First-principles data

HSE06 predicts that nickel in an interstitial position (Ni_{i}) in GaAl3P4 (P-43m) (alloy with ordered site occupancies) has a distance from the Ni atom to its nearest neighbour, P (charge +1) of 2.35 Å.